First-principles data

HSE06+SOC predicts that holes in MgCsH$_3$ in No. 166 has a thermoelectric power at 900 K and a carrier density of 1e+18 cm⁻³ of 763 μV/K, a thermoelectric power at 900 K and a carrier density of 1e+19 cm⁻³ of 564 μV/K, a thermoelectric power at 900 K and a carrier density of 1e+20 cm⁻³ of 366 μV/K and a thermoelectric power at 900 K and a carrier density of 1e+21 cm⁻³ of 172 μV/K. r²SCAN gives Ga$_2$Rh$_3$Ba in No. 191 a median phonon energy weighted by contribution to the resistivity at 77 K of 10 meV. r²SCAN+rVV10 gives Rb$_2$WS$_4$ (rubidium tetrathiotungstate) in No. 62 an average Rb vibrational frequency ω$_{av}$ of 70 cm⁻¹, an average W vibrational frequency ω$_{av}$ of 160 cm⁻¹ and an average S vibrational frequency ω$_{av}$ of 230 cm⁻¹. r²SCAN predicts that Ti$_2$GeSi$_3$ in No. 20 has a median phonon energy weighted by contribution to the resistivity at 77 K of 23 meV. HSE06+SOC gives Al$_2$GeTe$_4$ in No. 82 a Seebeck coefficient along a at zero doping and T = 600 K of 120 μV/K, a Seebeck coefficient along a at zero doping and T = 900 K of 77 μV/K, a thermoelectric power of the undoped crystal parallel to the c axis at 600 K of 79 μV/K and a thermoelectric power of the undoped crystal parallel to the c axis at 900 K of 44 μV/K. r²SCAN gives LiSrPO$_4$ (lithium strontium phosphate) in No. 169 (calculated at 300 K) a median heat-carrier MFP of 22 nm, a median group velocity of heat-carrying phonons of 3.1 km/s and a median relaxation time τ of the heat carriers of 7.8 ps. HSE06 gives Sc$_3$AsO$_7$ in No. 20 an optical permittivity ε$_{opt}$ of 4.12, an index of refraction of 2.03, a birefringence δ of 0.008, a reflectivity below the band gap of 0.116 and an α$_e$ of 14.3 Å³ per formula unit. r²SCAN gives Ni$_4$YAs$_2$ in No. 136 an E$_{form}$ of -0.65 eV atom⁻¹. r²SCAN gives 4H-barium ruthenate in No. 194 an average Ba vibrational frequency ω$_{av}$ of 94 cm⁻¹, an average Ru vibrational frequency ω$_{av}$ of 231 cm⁻¹ and an average O vibrational frequency ω$_{av}$ of 382 cm⁻¹. r²SCAN+SOC gives holes in Cs2(N3)Br in P4/mbm a thermoelectric power at 600 K and a carrier density of 1e+18 cm⁻³ of 731 μV/K, a thermoelectric power at 600 K and a carrier density of 1e+19 cm⁻³ of 533 μV/K, a thermoelectric power at 600 K and a carrier density of 1e+20 cm⁻³ of 335 μV/K and a thermoelectric power at 600 K and a carrier density of 1e+21 cm⁻³ of 142 μV/K. r²SCAN gives HgCsBr$_3$ in No. 152 (remark: signs depend on the cell's orientation) a SHG tensor component d$_{11}$ of 0.01 pm/V. r²SCAN+SOC predicts that holes in Cr$_3$Nb$_3$C in No. 227 (remark: The undoped crystal's own electrons and holes change the coefficient by 10 μV/K or more up to 10²¹ per cm³ at 300 K, up to 10²¹ at 600 K and up to 10²¹ at 900 K, and the second set's often at heavier doping and lower temperature too. Those values, of which some even have their sign reversed, hang on the overlap, and on giving electrons and holes the same relaxation time. r2SCAN can close a real gap. HSE06 gives these bands no gap) has a thermoelectric power at 300 K and a carrier density of 1e+18 cm⁻³ of -8 μV/K, a thermoelectric power at 300 K and a carrier density of 1e+19 cm⁻³ of -8 μV/K, a thermoelectric power at 300 K and a carrier density of 1e+20 cm⁻³ of -2 μV/K and a thermoelectric power at 300 K and a carrier density of 1e+21 cm⁻³ of 20 μV/K.